Simulation summary

Ta-doped Σ9 (221)[1-10] symmetric tilt grain boundary of fcc Cu, solute concentration at the boundary of 1 atom/0.77 nm² by PBEsol (remark: the same calculation in r2SCAN missed its lab check) → minimum segregation energy over all sites, relative to a substitutional site in bulk Cu (negative if bound) -0.32 eV